HSE06 (relaxed in HSE06) gives interstitial O in amorphous In-Ga-Zn oxide (In:Ga:Zn = 2:3:1) (at a site where it rests at charge 0 as a peroxide ion, with O bonded to Ga at 2.06 Å, Ga at 2.24 Å, In at 2.28 Å, and O bonded to In at 2.19 Å, In at 2.45 Å) (remark: a learned potential made the glass; not checked against measurements, and a related check on crystals missed; the RPA puts such levels lower in energy; one site in one model) a (2-/0) charge transition level below the CBM of 0.70 eV.
r2SCAN+rVV10//rev-vdW-DF2 gives C6H6* + O* → cyclo[CCHCHCHCHCH]* + OH* on the Mo(111) surface (remark: not checked against measurements) a reaction energy with each species adsorbed separately of 0.63 eV.